{"compound": "Fe₂HfSi₂ (iron hafnium silicide)", "space_group": "Pbcm", "method": "DFT-PBEsol", "magnetic moment [Bohr magnetons per atom]": 0.19}
{"compound": "TiTaZnC (titanium tantalum zinc carbide)", "space_group": "R3m", "system": "(112̄0) surface plane, 9.2-Å-thick slab", "method": "DFT (LDA)", "work function [eV]": 3.53}